DFT results

Within Boltzmann equation in r2SCAN+U, Mn2TiO4 (space group P4322) (remark: without scattering by spins) is found to have a lattice thermal conductivity anisotropy κ_max/κ_min at 300 K (r2SCAN+U) of 1.05, a smallest principal value of the r2SCAN+U lattice thermal conductivity tensor at 300 K of 6.90 W/(m·K) and a Tr(κph)/3 at 300 K from the phonon Boltzmann equation at the r2SCAN+U level of 7.03 W/(m·K).